TPSS gives NbRuSi in P4/nmm, no. 129 a D(E) averaged from about 0.2 eV below to about 0.2 eV above EF of 0.726 states/eV per atom.
HSE12s gives SiW in P4/nmm a D(E) averaged from about 0.2 eV below to about 0.2 eV above EF of 0.197 states/eV per atom and an average electron speed at the Fermi level of 5.658 10⁵ m/s.